Crystal, System, Method, Shortest bond from adsorbate V to surface O [Å], "Shortest hydrogen bond (O-H···O, from the surface's H to the acceptor) [Å]", Largest change in V-Cl bond length on adsorption [Å], Largest change in V-O bond length on adsorption [Å]
VOCl3 adsorbed on α-cristobalite SiO2(101) with 4.9 × 10¹⁴ single silanols per cm², associative (non-dissociative) adsorption at 0.61 nm⁻², r2SCAN+rVV10, 2.25, 2.11, 0.081, 0.009